{"compound": "zinc blende GaAs", "system": "defect pair of a substitutional Sn impurity at the Ga site and the As vacancy, in its lowest form at each charge", "method": "DD-r²SCAN", "lowest principal value of the elastic dipole (positive if it expands the crystal) (charge +2, Fermi level at the valence band top) [eV]": 2.4, "middle principal value of the elastic dipole (positive if it expands the crystal) (charge +2, Fermi level at the valence band top) [eV]": 6.0, "highest principal value of the elastic dipole (positive if it expands the crystal) (charge +2, Fermi level at the valence band top) [eV]": 6.0}
{"compound": "reaction Cu(hfac)(cod)* → Cu(cod)* + hfac* on Al-terminated θ-CuAl2(001) precovered with 1.6 CH3CH(CH2)CH3 per nm²", "system": "1.83 nm² cell, cod: 1,5-cyclooctadiene, hfac: hexafluoroacetylacetonate", "method": "RPBE//rev-vdW-DF2", "remark": "the surface itself rearranges; an adsorbed state may be short-lived; it may split as it lands; the layer has a lower arrangement that the search missed; the layer rearranges into a lower form than its reference; no saddle was found on the path; the top lies below the separated reactants or products", "energy of the proposed path's top above the adsorbed reactant [eV]": -0.01}
{"compound": "anatase TiO2", "system": "substitutional vanadium impurity at the Ti site, charge -1, spin 1, about C2v symmetry, nucleus: Ti with 6 O at 1.93 to 2.01 Å, 3.0 Å from the atom with the most spin, mean of 2 alike", "method": "r²SCAN on HSE06 geometries", "remark": "not checked against measurements", "quadrupole coupling eQVzz/h of ⁴⁷Ti [MHz]": 1.80}
{"compound": "AlFI2* → AlFI* + I* on the Al-terminated Ni2Al3(10-11) surface", "method": "rev-vdW-DF2", "Al-I distance in the transition state (breaking bond) [Å]": 3.62, "magnitude of the transition state's imaginary frequency (rigid slab) [cm-1]": 34, "net Bader charge on the adsorbate in the transition state [e]": -1.56, "zero-point correction to the forward barrier [eV]": -0.01}
{"compound": "bare Cu(100) surface", "system": "ordered monolayer of C6H6O (R-OH → RO* + ½ H2, R = phenyl), 4.51 molecules per nm², 2 per cell", "method": "rev-vdW-DF2", "remark": "this kind of calculation missed its lab check; such tilts were far too large", "mean tilt of the tails from the surface normal [degrees]": 22.5}
{"compound": "TiSi2(001) (Strukturbericht C54, clean surface)", "system": "Cl atom (bonded to Ti of the surface; one of 2 alike) of reacted SiCl2 (split into Si (on Si and Ti) and 2 × Cl (on Ti)), coverage 0.64 per nm²", "method": "RPBE ΔSCF on r²SCAN+rVV10 geometries", "remark": "not checked against measurements; the thin slab distorts; the surface is metastable, as it has a lower form; other products may be lower", "core-level Cl 2p3/2 binding-energy shift (relative to Cl bonded to Si in gaseous SiCl2, after adding the adsorbate-free surface's work function) [eV]": -4.40}
{"compound": "cubic AlAs", "system": "P interstitial, charge -1, no free-carrier scattering, 1e20 defects/cm³", "method": "r²SCAN + T-matrix and Boltzmann transport", "remark": "this method missed its lab check on dopants that give free carriers; the defect's scattering is probably a little low", "mean phonon-defect scattering rate (0.5 THz) [ns⁻¹]": 0.063, "mean phonon-defect scattering rate (1 THz) [ns⁻¹]": 1.4, "mean phonon-defect scattering rate (1.5 THz) [ns⁻¹]": 12, "mean phonon-defect scattering rate (2 THz) [ns⁻¹]": 89, "mean phonon-defect scattering rate (3 THz) [ns⁻¹]": 88, "mean phonon-defect scattering rate (4 THz) [ns⁻¹]": 69}
{"compound": "substitutional Bi on the Zr site in amorphous Zr41Si11N48", "system": "mean over sites", "method": "PBEsol on r²SCAN geometries", "remark": "not checked against measurements; a learned potential made the glass", "substitution energy (against bulk Bi and bulk Zr) [eV]": 4.72}
{"compound": "baddeleyite (ZrO2)", "system": "defect pair of a substitutional N impurity at the O site and a substitutional N impurity at the O site, charge +3, spin 1/2, on the O site with 3 Zr at a mean 2.09 Å and the O site with 3 Zr at a mean 2.09 Å, about C1 symmetry", "method": "DD-PBE0 on HSE06 geometries", "net spin on all the N atoms [electrons]": 0.77, "net spin on all the O atoms [electrons]": 0.11, "net spin on all the Zr atoms [electrons]": 0.12}
{"compound": "Ge–Si bond cleavage in GeH2(SiH3)-SiH3 (a cluster model of SiGe) by HF2⁻ in aqueous solution", "system": "1 further explicit water, etchant at 1 mol/L, direct path with no adduct", "method": "ωB97M-V/C-PCM//B3LYP-D4", "remark": "this method missed its lab check; the change with temperature is unreliable; with so few waters the barrier may be far off; ωB97M-V's barriers for Ge and SiGe are far above those from measured etch rates", "log10 of the Eyring rate per bond in s⁻¹ (80 °C, 1 mol/L of etchant)": -11.9}
{"compound": "Os monomer on bare RuAl(110)", "method": "transition-state theory on rev-vdW-DF2", "remark": "the same calculation in r2SCAN+rVV10 missed its lab check on barriers", "rate per path of hopping in the easiest direction (25 °C) [s⁻¹]": 5.9e-07, "rate per path of hopping in the easiest direction (100 °C) [s⁻¹]": 0.0031, "rate per path of hopping in the easiest direction (250 °C) [s⁻¹]": 55, "rate per path of hopping in the easiest direction (400 °C) [s⁻¹]": 12000}
{"compound": "the reaction Ni(Me-amd)2(g) + 3/5 Si2H6(g) → Ni(s) + 6/5 [CH3][N]1[SiH]2[N]([CH3])[C]12[CH3](g) + 4/5 C2H6(g) + 8/5 CH2NH(g)", "system": "Me-amd: N,N'-dimethylacetamidinate", "method": "RPBE//rev-vdW-DF2", "remark": "this method missed its lab check, putting depositions too far uphill", "electronic reaction energy [eV]": -0.02, "reaction free energy with each gas at 1 bar (200 °C) [eV]": -1.51, "reaction free energy with each gas at 1 bar (300 °C) [eV]": -1.83, "reaction free energy with each gas at 1 bar (400 °C) [eV]": -2.14}
{"compound": "interstitial O near the interface of amorphous Al2O3 on amorphous InGa3Zn2O8", "system": "4.4 Å into the amorphous InGa3Zn2O8 from interface 1, bonded to 1 In + 2 O at charge +2, bonded to 1 Ga + 1 In + 1 Zn at charge -2", "method": "HSE", "remark": "one site in one model; a metastable level; the glass itself may hold the carrier; the defect moves or rebonds away from this site; its depth differs with its charge; this method missed its lab check; includes rebonding", "mass-weighted displacement ΔQ between the charge states (0/-1) [amu^½ Å]": 12.3}
{"compound": "surface reaction CH3C(CH)O_ads → CH3CCH_ads + O_ads on single-crystal Ir(100)", "method": "rev-vdW-DF2", "remark": "this method missed its lab check", "activation barrier from the adsorbed reactant [eV]": 0.93}
{"compound": "short-circuited Al(111)/wurtzite Al0.86B0.14N(0001)/Al(111) capacitor", "system": "8 cation planes thick, ordered alloy with zigzag chains of the rarer cation, fcc Al strained to fit the film, abrupt single-domain model, at the interface that the polarization points toward", "method": "r²SCAN+rVV10", "remark": "not checked against measurements; the electrode is strained by up to 5.2%; an electrode reconstructed", "distance from the film's outermost cations to the electrode's first plane [Å]": 2.66, "buckling of the electrode's first plane [Å]": 0.28, "Bader charge of the nearer half of the electrode [e/nm²]": -2.60, "mean Bader charge of the film's outermost N [e]": -2.39, "greatest height of the film's N beyond its outermost cations [Å]": -0.49}
{"compound": "elementary step RuO(CH2CHCHCH2)* + * → RuO* + CH2CHCHCH2* on Ru(10-15)", "method": "harmonic transition-state theory on optB88-vdW//rev-vdW-DF2", "remark": "the same calculation in rev-vdW-DF2 missed its lab check on barriers", "log10 of the backward rate constant in s⁻¹ (300 °C, per site at unit coverages)": 5.9}
{"compound": "Si-Si back-bond oxidation of edge SiHF-Si on an H-saturated Si10 cluster mimicking a (100) silicon face, by H2O2 and HF in water", "system": "3 further explicit waters, etchant at 1 mol/L, its parts already together, multistep oxidation", "method": "ωB97M-V/C-PCM//B3LYP-D4", "remark": "this method missed its lab check; the change with temperature is unreliable", "log10 of the Eyring rate per bond in s⁻¹ (80 °C, 1 mol/L of preassociated etchant)": -1.0}
{"compound": "bare tetragonal SrTiO3(001), SrO-ended", "system": "ordered monolayer of the sulfonic acid C18H38O3S (R-SO3H → RSO3* + H*, R = octadecyl, H* on a surface anion), 4.95 molecules per nm², 3 per cell", "method": "optB88-vdW on rev-vdW-DF2 geometries", "remark": "this kind of calculation missed its lab check; such changes were mostly too negative", "change in work function on coating (the step in the vacuum level, with no band bending) [eV]": 1.98}
{"compound": "amorphous oxide of In and Ga in the atomic ratio 1:2", "system": "O atom (neighbours Ga at 1.80 Å (which has 3 O), In at 2.10 Å (6 O), In at 2.24 Å (7 O); 2.86 Å from the defect) at an O vacancy with one H 2.4 Å away (charge 0; as H on metal; the missing O was bonded to 2 In and 1 Ga; the metals nearest to the vacant site are Ga at 1.7 Å, In at 2.0 Å, In at 2.6 Å, In at 3.1 Å and Ga at 3.5 Å)", "method": "LAK on r²SCAN geometries", "remark": "not checked against measurements; a learned potential made the glass; this form is never the stable one in HSE06", "isotropic ¹⁷O hyperfine coupling [MHz]": -50.6, "principal ¹⁷O hyperfine value (smallest in size) [MHz]": -39.8, "principal ¹⁷O hyperfine value (middle in size) [MHz]": -40.1, "principal ¹⁷O hyperfine value (largest in size) [MHz]": -71.9}
{"compound": "amorphous oxide of In and Zn in the atomic ratio 2:1", "system": "In atom (bonded to 5 O; to 6 O without the defect; 3.00 Å from the defect) at an O vacancy with one H 2.8 Å away (charge -1; as H on metal; the missing O was bonded to 3 In; the metals nearest to the vacant site are In at 1.4 Å, Zn at 2.0 Å, Zn at 2.4 Å, In at 2.5 Å and Zn at 3.2 Å)", "method": "r²SCAN", "remark": "such values missed their lab check, which had only other elements; a learned potential made the glass; the structure isn't a minimum in HSE06; it may ionize in a larger cell; metals trap two of the electrons, and in HSE06 such forms are almost never as stable as charge +1", "quadrupole coupling C_Q of ¹¹⁵In [MHz]": 212, "field-gradient asymmetry η": 0.22}
{"compound": "Bi_3/hydroxylated α-Al2O3(0001) with 15.3 μ-OH per nm²", "system": "lowest heaped or upright form", "method": "r²SCAN+rVV10", "shortest Bi-Bi distance within the cluster [Å]": 2.85, "shortest distance to a surface H atom [Å]": 2.86, "net Bader charge on the cluster [e]": 0.07, "net Hirshfeld spin moment on the cluster [μB]": 1.0, "adhesion energy against the free cluster frozen in this shape (positive if bound) [eV]": 0.53}
{"compound": "amorphous oxide of Ga and Zn in the atomic ratio 2:1", "system": "O atom (bonded to 2 Ga and 1 Zn; 2.78 Å from the defect) at interstitial H (charge -1; as a hydroxyl; nearest metals Ga at 2.3 Å, Zn at 2.4 Å, Ga at 2.5 Å, Ga at 2.5 Å and Zn at 2.7 Å)", "method": "HSE06 on r²SCAN geometries", "remark": "such values missed their lab check; a learned potential made the glass; metals trap two of the electrons; includes a lasting rearrangement of the glass", "quadrupole coupling C_Q of ¹⁷O [MHz]": 5.22}
{"compound": "bilayer of α-In2Se3-type Ga2Te3 (fourfold side down) in AbBcA CbBaC stacking", "system": "sites lettered from the bottom, anions in capitals", "method": "rev-vdW-DF2", "remark": "not checked against measurements; rough, as the gap is nearly or fully closed; a layer's own planes slip at some shifts, so it may keep its form only by symmetry; sensitive to the choice of valence shells", "energy relative to AbBcA BaAcB stacking [meV per unit cell]": -5.80, "interlayer spacing between the facing atomic planes [Å]": 3.232}
{"compound": "wurtzite GaN", "space_group": "P6_3mc", "system": "defect pair of a substitutional P impurity at the N site and a substitutional S impurity at the N site, charge +1", "method": "r²SCAN", "remark": "such values missed their lab check", "initial-state N 1s binding-energy shift from the perfect crystal (one atom 2.9 Å from the defect's centre) [eV]": 0.47, "initial-state N 1s binding-energy shift from the perfect crystal (one atom 3.6 Å from the defect's centre, the lower in value of 2 sorts there) [eV]": 0.29, "initial-state N 1s binding-energy shift from the perfect crystal (mean over 2 atoms 3.6 Å from the defect's centre, the higher in value of 2 sorts there) [eV]": 0.48, "initial-state N 1s binding-energy shift from the perfect crystal (one atom 4.3 Å from the defect's centre, the lower in value of 2 sorts there) [eV]": 0.26, "initial-state N 1s binding-energy shift from the perfect crystal (mean over 3 atoms 4.3 Å from the defect's centre, the higher in value of 2 sorts there) [eV]": 0.45, "initial-state N 1s binding-energy shift from the perfect crystal (one atom 4.9 Å from the defect's centre) [eV]": 0.41}
{"compound": "amorphous In-Ga-Zn oxide (In:Ga:Zn = 3:1:1)", "system": "O atom (bonded to 3 In and 1 Zn; 2.95 Å from the defect) at an O vacancy holding one H (charge -1; as H on metal; the missing O was bonded to 2 In, 1 Ga and 1 Zn; nearest metals Zn at 2.0 Å, Ga at 2.1 Å, In at 2.3 Å, In at 2.5 Å and In at 3.2 Å)", "method": "LAK on r²SCAN geometries", "remark": "such values missed their lab check; a learned potential made the glass; it may ionize in a larger cell; metals trap two of the electrons, and in HSE06 such forms are almost never as stable as charge +1; the sign means little, as η is near 1", "quadrupole coupling C_Q of ¹⁷O [MHz]": -1.91}
{"compound": "a 6-atom Re cluster on bare wurtzite ZnO(10-10)", "system": "lowest form found, unreacted with the surface", "method": "r²SCAN+rVV10", "remark": "this method missed its lab check; a larger cell may hold a lower, longer shape; rests on an intact structure that is metastable against reacting with the surface", "binding energy per atom against isolated adatoms (positive if bound) [eV]": 3.02, "energy to detach one atom as an isolated adatom [eV]": 3.79, "energy per atom relative to the bulk metal [eV]": 2.79, "binding energy per atom against free atoms (positive if bound) [eV]": 5.17, "energy to split into adsorbed clusters of 4 and 2 atoms [eV]": 4.01, "energy to split into adsorbed clusters of 3 and 3 atoms [eV]": 5.45}
{"compound": "BP (F-43m) with Cd replacing 1.56% of the B atoms (6.7×10²⁰ cm⁻³)", "system": "periodic array of neutral dopants, at the undoped r2SCAN lattice, no spin-orbit coupling", "method": "LAK on r²SCAN geometries", "remark": "not checked against measurements", "calculated band gap of the undoped host [eV]": 1.768}
{"compound": "second transition state in the aqueous cleavage of the Si-O bond of Si(CH3)2(OH)-OSiH3 (a cluster model of a low-k organosilicate) by HF with HCl", "system": "3 further explicit waters, etchant at 1 mol/L, its parts already together, associative path; at this point: H transfer", "method": "B3LYP-D4/C-PCM", "Si-O distance (bond to the leaving group) [Å]": 1.767, "magnitude of the imaginary frequency [cm-1]": 422}
{"compound": "wurtzite AlN with 16.7% Zn and 16.7% Si on the cation sublattice", "system": "(0001) film at +2% biaxial strain, one quasi-random Al32Zn8Si8N48 cell, uniform polarization reversal through the layered hexagonal structure", "method": "HSE06 on r²SCAN+rVV10 geometries", "calculated band gap (at the transition state) [eV]": 3.8}
{"compound": "gaseous Ga(CH3)2Br", "method": "ωB97X-D3(BJ)", "dipole moment [D]": 2.99}
{"compound": "one adsorbed Mn atom on an Al(100) substrate", "method": "transition-state theory on RPBE with r²SCAN+rVV10's prefactor", "remark": "the same calculation in r2SCAN+rVV10 missed its lab check on barriers; the prefactor is assumed, and may be tenfold off", "rate per path of exchange with a surface atom (25 °C) [s⁻¹]": 2.1e+10, "rate per path of exchange with a surface atom (100 °C) [s⁻¹]": 6.6e+10, "rate per path of exchange with a surface atom (250 °C) [s⁻¹]": 2.4e+11}
{"compound": "product-side complex in the gas-phase protolytic ligand exchange Hf(CH3O)4 + HCOOH → Hf(CH3O)3(HCOO) + CH3OH", "system": "singlet", "method": "ωB97X-D3(BJ)", "H-O distance (bond that the reaction forms) [Å]": 0.97, "H-O Mayer bond order (bond that the reaction forms)": 0.91}